Calculated properties

Q: What does r²SCAN with spin–orbit coupling give for positive charge carriers (holes) in C15b SnCu4Mg (remark: The undoped crystal's own electrons and holes change the coefficient by 10 μV/K or more up to 10²¹ per cm³ at 300 K, up to 10²¹ at 600 K and up to 10²¹ at 900 K, and the second set's often at heavier doping and lower temperature too. Those values hang on the overlap, and on giving electrons and holes the same relaxation time. r2SCAN can close a real gap. HSE06 gives these bands no gap)?
A: The Seebeck coefficient at 600 K and a carrier concentration of 1e+18 cm⁻³ is 11 μV/K, the Seebeck coefficient at 600 K and a carrier concentration of 1e+19 cm⁻³ is 11 μV/K, the Seebeck coefficient at 600 K and a carrier concentration of 1e+20 cm⁻³ is 12 μV/K and the Seebeck coefficient at 600 K and a carrier concentration of 1e+21 cm⁻³ is 16 μV/K.

Q: What does r2SCAN give for ULi2O4 in Pnma?
A: The centroid of the Li-projected phonon DOS is 355 cm-1, the centroid of the U-projected phonon DOS is 158 cm-1 and the centroid of the O-projected phonon DOS is 385 cm-1.

Q: What does r²SCAN+rVV10 give for Cs2AgSbCl6 double perovskite in Fm-3m?
A: The mean on-site interatomic force constant (IFC) for Cs is 18 N/m, the mean on-site interatomic force constant (IFC) for Ag is 52 N/m, the mean on-site interatomic force constant (IFC) for Sb is 133 N/m and the mean on-site interatomic force constant (IFC) for Cl is 42 N/m.

Task: estimate the r²SCAN+rVV10 result for C7H10O5 in P1.
Answer: centroid of the C-projected phonon DOS 890 cm-1, centroid of the H-projected phonon DOS 1725 cm-1 and centroid of the O-projected phonon DOS 515 cm-1